r²SCAN run on face-centered cubic Rh finished: bulk elastic modulus = 283 GPa; vs measured: bulk modulus 270.4 GPa (measurement temperature between 1 and 300 K)
PET-OMat-S (machine-learned potential) run on LaRh3B (Pm-3m), at 4 GPa finished: bulk elastic modulus = 184 GPa
SevenNet-l3i5+D3(BJ) (machine-learned potential) run on ordered Sc0.8In0.2N (I4/mmm) finished: bulk elastic modulus = 203 GPa
EAM (force field) run on WCo3PtPd3 (P-4m2) finished: bulk elastic modulus = 224 GPa
r²SCAN run on cubic O3PbTi finished: bulk elastic modulus = 193 GPa; vs measured: O3PbTi (tetragonal perovskite, P4mm): bulk modulus 88 GPa (single crystal, Brillouin light scattering)
PBEsol run on AuCs2CuO2 (C2/m) finished: bulk elastic modulus = 20 GPa
PET-OMAD-S (machine-learned potential) run on Br6Rb2Se (Fm-3m) finished: bulk elastic modulus = 13 GPa
GFN1-xTB (tight binding) run on AlB4N5 (R3m) finished: bulk elastic modulus = 292 GPa
PBE+D3(BJ) run on HfO2 (P-3m1) finished: bulk elastic modulus = 69 GPa; vs measured: HfO2 (PbCl2 type, Pnma): bulk modulus 340 GPa
PET-MAD-S 1.6 (machine-learned potential) run on cubic HfO3Pb finished: bulk elastic modulus = 177 GPa; vs measured: HfO3Pb (orthorhombic perovskite, Pbam): bulk modulus 142 GPa
LDA run on BiIn2Sb (P4mm) finished: bulk elastic modulus = 42 GPa
PET-OMAD-S (machine-learned potential) run on IrSb3 (Im-3) finished: bulk elastic modulus = 100 GPa; vs measured: bulk modulus 105 GPa (skutterudite, powder, 298 K, Birch fit below 10 GPa, B0' fixed at 6, high-pressure XRD)
MACE-MPA-0 (machine-learned potential) run on AgAlAs2P2 (C2) finished: bulk elastic modulus = 40 GPa
MACE-MPA-0 (machine-learned potential) run on HfO6Pb2Ru (C2/m) finished: bulk elastic modulus = 159 GPa
MACE-MPA-0 (machine-learned potential) run on Co4Ge3In (R3) finished: bulk elastic modulus = 139 GPa
MACE-MPA-0 (machine-learned potential) run on Pb2SnTiO6 (I4mm) finished: bulk elastic modulus = 76 GPa
PET-OMat-S (machine-learned potential) run on CNbTa (P2_1/m) finished: bulk elastic modulus = 221 GPa
MACE-MPA-0+D3(BJ) (machine-learned potential) run on AsNbO4 (P-1) finished: bulk elastic modulus = 50 GPa
PBE+D3 run on S (P3_121) finished: bulk elastic modulus = 14 GPa; vs measured: S (orthorhombic, Fddd): bulk modulus 7.7 GPa
MACE-MPA-0 (machine-learned potential) run on B2CoFe (Pmn2_1) finished: bulk elastic modulus = 261 GPa
GFN1-xTB (tight binding) run on As2Ga2InP (Imm2) finished: bulk elastic modulus = 65 GPa
PET-MAD-S 1.6 (machine-learned potential) run on AgCuI3K (Pmm2) finished: bulk elastic modulus = 24 GPa
CHGNet 0.3.0 (machine-learned potential) run on MoO9Te2 (P4/mmm) finished: bulk elastic modulus = 169 GPa
GFN1-xTB (tight binding) run on SnSi7 (I-42m) finished: bulk elastic modulus = 86 GPa